{"compound": "AlN(0001) with OH (θ = 3/4) and H2O (θ = 1/4) coadsorbed on separate top-layer Al atoms", "system": "O atom (in C2H3O2; bonded to C; accepting 2 H bonds from O) of reacted acetic acid (split into C2H3O2 (on Al) and H (on O)), coverage 1.00 per nm²", "method": "PBEsol ΔSCF on r2SCAN+rVV10 geometries", "remark": "not checked against measurements; the slab has an unscreened polarization field; the surface is metastable, as it has a lower form; other products may be lower", "O 1s XPS chemical shift referenced to the O atom bonded to C in the free AcOH molecule [eV]": -1.23}
{"compound": "amorphous Ga-Zn oxide (Ga:Zn = 5:1)", "system": "O atom (neighbours Ga at 1.88 Å (which has 4 O), Ga at 1.89 Å (4 O), Ga at 1.91 Å (4 O)), defect-free, quenched sample 5", "method": "r2SCAN ΔSCF", "remark": "not checked against measurements; a learned potential made the glass", "O 1s binding energy relative to the average for oxygen in the defect-free film [eV]": 0.65}
{"compound": "amorphous In-Ga-Zn oxide (In:Ga:Zn = 2:1:3)", "system": "O atom (neighbours Zn at 1.88 Å (which has 4 O), Zn at 1.90 Å (4 O), In at 2.15 Å (5 O); 3.49 Å from the defect) at an O vacancy holding one H (charge -1; as H on metal; the missing O was bonded to 3 In and 1 Zn; nearest metals In at 2.0 Å, Zn at 2.4 Å, In at 2.4 Å, In at 2.5 Å and Zn at 2.9 Å)", "method": "r2SCAN ΔSCF", "remark": "not checked against measurements; a learned potential made the glass; metals trap two of the electrons, and in HSE06 such forms are almost never as stable as charge +1; includes a lasting rearrangement of the glass; without the cell's charged background, about 0.2 eV higher per unit of positive charge", "O 1s binding energy relative to the average for oxygen in the defect-free film [eV]": -0.41}
{"compound": "a-HfO2-coated a-SiO2", "system": "O atom (bonded to 1 H at 0.99 Å and 2 Hf at 2.19 Å; bonded to the added H; 6.0 Å into the amorphous HfO2 from the other interface) at interstitial H (charge +1; 5.8 Å into the amorphous HfO2 from the interface) in a stack", "method": "HSE06 ΔSCF", "remark": "atoms' shifts narrowly missed their lab check; one small model of the interface", "defect-induced shift in the O 1s binding energy of the same atom [eV]": 1.32}
{"compound": "a-SiO2/(-201) β-Ga2O3 heterostructure", "system": "O atom (bonded to 3 Ga at 1.89 to 1.93 Å; 3.0 Å from the defect's centre; 1.4 Å into the β-Ga2O3 from the interface) at interstitial H (charge -1; 1.1 Å into the β-Ga2O3 from the interface) in a stack", "method": "HSE06 ΔSCF", "remark": "atoms' shifts narrowly missed their lab check; one small model of the interface; includes a wider rearrangement of the stack; a lower structure may be missing", "ΔE_B(O 1s) relative to the mean line in defect-free β-Ga2O3 [eV]": -1.24}
{"compound": "amorphous indium gallium oxide with an atomic In:Ga ratio of 2:1", "system": "O atom (neighbours In at 2.08 Å (which has 5 O), In at 2.13 Å (6 O), In at 2.27 Å (6 O), In at 2.47 Å (7 O)), defect-free, quenched sample 8", "method": "LAK ΔSCF on r2SCAN geometries", "remark": "not checked against measurements; a learned potential made the glass", "O 1s binding energy relative to the average for oxygen in the defect-free film [eV]": -0.13}
{"compound": "amorphous gallium zinc oxide with an atomic Ga:Zn ratio of 2:1", "system": "O atom (neighbours Ga at 1.90 Å (which has 4 O), Ga at 1.90 Å (4 O), Ga at 1.95 Å (4 O); 2.37 Å from the defect) at an O vacancy (charge +2; the missing O was bonded to 2 Ga and 2 Zn; nearest metals Ga at 2.2 Å, Zn at 2.4 Å, Ga at 2.4 Å, Zn at 2.7 Å and Zn at 2.8 Å)", "method": "LAK ΔSCF on r2SCAN geometries", "remark": "not checked against measurements; a learned potential made the glass; without the cell's charged background, about 0.2 eV higher per unit of positive charge", "O 1s binding energy relative to the average for oxygen in the defect-free film [eV]": 0.60}
{"compound": "baddeleyite-type HfO2", "system": "zirconium–calcium complex (Zr_Hf–Ca_Hf), charge -2, atom: O with 1 Zr at 1.96 Å, 1 Hf at 2.05 Å and 1 Ca at 2.21 Å, 2.0 Å from the defect", "method": "HSE06 ΔSCF on r2SCAN geometries", "remark": "such values missed their lab check", "O 1s XPS chemical shift vs. the equivalent site in the defect-free crystal [eV]": -1.03, "O 1s core-level binding energy shift relative to the average over O sites in the perfect crystal [eV]": -1.29}
{"compound": "A-La2O3", "system": "germanium on the lanthanum site (Ge_La), charge -3, atom: O with 1 Ge at 2.09 Å and 5 La at 2.60 to 2.90 Å, 2.1 Å from the defect", "method": "r2SCAN ΔSCF", "remark": "such values missed their lab check", "O 1s XPS chemical shift vs. the equivalent site in the defect-free crystal [eV]": 0.31, "O 1s core-level binding energy shift relative to the average over O sites in the perfect crystal [eV]": 0.04, "initial-state O 1s binding-energy shift with respect to the corresponding site in the pristine crystal [eV]": 0.41, "final-state term of the O 1s CLS (referenced to the equivalent site in the defect-free bulk) [eV]": -0.10}
{"compound": "amorphous Ga-Zn oxide (Ga:Zn = 1:1)", "system": "O atom (neighbours Ga at 1.87 Å (which has 4 O), Ga at 1.88 Å (2 O), Zn at 1.93 Å (4 O); 2.73 Å from the defect) at an O vacancy holding one H (charge -1; as H on metal; the missing O was bonded to 2 Ga and 2 Zn; nearest metals Ga at 1.1 Å, Ga at 1.7 Å, Zn at 2.3 Å, Zn at 2.4 Å and Zn at 3.5 Å)", "method": "r2SCAN ΔSCF", "remark": "not checked against measurements; a learned potential made the glass; metals trap two of the electrons; without the cell's charged background, about 0.2 eV higher per unit of positive charge", "O 1s binding energy relative to the average for oxygen in the defect-free film [eV]": -0.13}
{"compound": "hydroxylated α-Al2O3(0001) surface with 15.3 bridging OH groups per nm²", "system": "O atom (bonded to C and Al; accepting an H bond from O; one of 3 alike) of intact adsorbed Al(OiPr)3, coverage 0.73 per nm²", "method": "HSE06 ΔSCF on r2SCAN+rVV10 geometries", "remark": "not checked against measurements", "core-level O 1s binding-energy shift (relative to O bonded to C and Al in gaseous Al(OiPr)3) [eV]": -1.39}
{"compound": "a-HfO2-coated a-In3GaZn2O8", "system": "O atom (bonded to 1 H at 0.97 Å, 2 Hf at 2.16 to 2.27 Å and 1 Zn at 2.19 Å; bonded to the added H; 1.0 Å into the amorphous HfO2 from the interface) at an O vacancy with added 2 H (charge +4; 0.7 Å into the amorphous HfO2 from the interface) in a stack", "method": "HSE06 ΔSCF", "remark": "atoms' shifts narrowly missed their lab check; one small model of the interface; includes a wider rearrangement of the stack; the passivant doesn't stay bonded at the defect", "defect-induced shift in the O 1s binding energy of the same atom [eV]": 2.98}
{"compound": "amorphous Hf0.5Zr0.5O2 on amorphous SiO2", "system": "O atom (bonded to 1 Zr at 2.05 Å and 2 Hf at 2.11 to 2.13 Å; 5.1 Å from the defect's centre; 2.8 Å into the amorphous Hf0.5Zr0.5O2 from the interface) at an O vacancy (charge 0; 5.6 Å into the amorphous Hf0.5Zr0.5O2 from the interface) in a stack", "method": "HSE06 ΔSCF", "remark": "atoms' shifts narrowly missed their lab check; one small model of the interface; includes a wider rearrangement of the stack", "defect-induced shift in the O 1s binding energy of the same atom [eV]": 0.14}
{"compound": "amorphous InGaZnO_x (In/Ga/Zn molar ratio 1/3/6)", "system": "O atom (of a hydroxyl; neighbours Zn at 1.96 Å (which has 4 O), In at 2.03 Å (4 O); H at 0.993 Å; 0.99 Å from the defect) at interstitial H (charge +1; as a hydroxyl; nearest metals Zn at 2.5 Å, Ga at 2.7 Å, In at 2.8 Å, Zn at 3.0 Å and Zn at 3.1 Å)", "method": "HSE06 ΔSCF on r2SCAN geometries", "remark": "a learned potential made the glass; without the cell's charged background, about 0.2 eV higher per unit of positive charge", "O 1s binding energy relative to the average for oxygen in the defect-free film [eV]": 0.92}
{"compound": "amorphous SiO2 with 4.1 F per nm²", "system": "O atom (bonded to O and Si of the surface) of adsorbed atomic O, coverage 0.69 per nm²", "method": "PBEsol ΔSCF on r2SCAN+rVV10 geometries", "remark": "not checked against measurements; one small patch, and a learned potential made the glass; the surface is metastable, as it has a lower form; a bond of the surface opens; less sure, as electrons probably drifted into a level that the hole pulls down", "O 1s BE shift from O with 2 bonded H neighbors in H2O vapor [eV]": -0.21}
{"compound": "amorphous In-Ga-Zn oxide (In:Ga:Zn = 2:3:1)", "system": "O atom (neighbours Ga at 1.89 Å (which has 4 O), Zn at 1.93 Å (3 O), In at 2.24 Å (5 O), In at 2.32 Å (5 O); 3.08 Å from the defect) at an O vacancy with one H 6.0 Å away (charge -1; as H on metal; the missing O was bonded to 1 In and 2 Ga; the metals nearest to the vacant site are In at 2.0 Å, Zn at 2.3 Å, Ga at 2.5 Å, Ga at 3.0 Å and In at 3.1 Å)", "method": "HSE06 ΔSCF on r2SCAN geometries", "remark": "not checked against measurements; a learned potential made the glass; it may ionize in a larger cell; metals trap two of the electrons, and in HSE06 such forms are almost never as stable as charge +1; without the cell's charged background, about 0.2 eV higher per unit of positive charge", "O 1s binding energy relative to the average for oxygen in the defect-free film [eV]": 0.87}